Simulation summary

amorphous InGaZnO4 of low density (5.53 g/cm³), In atom (bonded to 6 O; to 5 O without the defect; 2.54 Å from the defect) at interstitial H (charge -1; as a hydroxyl; nearest metals In at 2.5 Å, Ga at 2.6 Å, In at 2.8 Å, In at 2.8 Å and Zn at 2.9 Å); r2SCAN meta-GGA (remark: not checked against measurements; a learned potential made the glass; it may ionize in a larger cell; metals trap two of the electrons, and in HSE06 such forms are almost never as stable as charge +1; without the cell's charged background, about 0.2 eV higher per unit of positive charge; with the core hole its sign may differ); In 1s BE shift (initial state only) vs. mean In BE of the defect-free film: 0.29 eV; In 1s binding energy shift in the initial-state approximation, relative to the same atom without the defect: 0.25 eV